DFT results

crystal & space group & case & theory & result \\
\hline
cubic TiRh3 & Pm-3m, no. 221 & [001] axis strained uniaxially by +1.5% & WC & density of states N(E) averaged over approximately EF ± 0.2 eV 0.942 states/eV per atom; average vF 3.999 10⁵ m/s \\
L10 VPt & - & [001] axis strained uniaxially by +2% & PBEsol+D3(BJ)-ATM & density of states N(E) averaged over approximately EF ± 0.2 eV 0.670 states/eV per atom; average vF 4.813 10⁵ m/s; E_strain 6.324 meV/atom; stress along the uniaxial loading direction (positive for tension) 7.766 GPa \\
ZnPt2In & Pmm2 & +1% biaxial strain in the (010) plane & r²SCAN+SOC & density of states N(E) averaged over approximately EF ± 0.2 eV 0.267 states/eV per atom; average vF 10.31 10⁵ m/s; E_strain 2.258 meV/atom; half-trace of the in-plane stress tensor (compression negative) 2.115 GPa \\
tetragonal La3AuIn2 & P4/mmm, no. 123 & - & r²SCAN+D3(BJ)-ATM & density of states N(E) averaged over approximately EF ± 0.2 eV 0.838 states/eV per atom \\
orthorhombic Ru3PtAl4 & Pmmm, no. 47 & - & optB86b-vdW & density of states N(E) averaged over approximately EF ± 0.2 eV 0.542 states/eV per atom \\
orthorhombic Ta2Pb & Cmcm, no. 63 & - & DFT-HSE06 & density of states N(E) averaged over approximately EF ± 0.2 eV 0.343 states/eV per atom; Hill shear modulus 76.99 GPa; VRH-averaged elastic modulus E 200.6 GPa; isotropic Poisson ratio (VRH) 0.303; longitudinal wave velocity of the polycrystalline aggregate 4.106 km/s; polycrystalline shear wave velocity 2.184 km/s \\
δ-AuSn & P63/mmc, no. 194 & (0001) biaxial strain, ε = -2.4% & r²SCAN+D3(BJ) & density of states N(E) averaged over approximately EF ± 0.2 eV 0.328 states/eV per atom; average vF 11.65 10⁵ m/s; half-trace of the in-plane stress tensor (compression negative) -4.293 GPa \\
La4CSeS2 & P2/m & on the lattice of Y4CSeS2 & DFT-HSE06 & density of states N(E) averaged over approximately EF ± 0.2 eV 0.235 states/eV per atom \\